DFT results

Formula  Theory  Minimum adsorbate–surface O–Cu distance [Å]  max. O-C bond length (adsorbate) [Å]  Carbon–carbon bond length in the adsorbate [Å]  C–F bond length in the adsorbate [Å]
OC(O)CFO adsorbed on Cu(111)  rev-vdW-DF2  2.01  1.26  1.52  1.36